an O-vacancy defect near the Hf0.5Zr0.5O2(100) (orthorhombic)/SiO2 (amorphous) interface (1.9 Å from interface 1 in a-SiO2, coordinated by 2 Si) was studied in HISS (remark: one site in one model; the defect moves or rebonds away from this site; a nearby site is lower; a lower state of another sort isn't counted; not converged with the cell's size; the same calculation in HSE06 missed its lab check), where its (+2/0) charge transition level above the VBM of orthorhombic Hf0.5Zr0.5O2 equals 3.02 eV.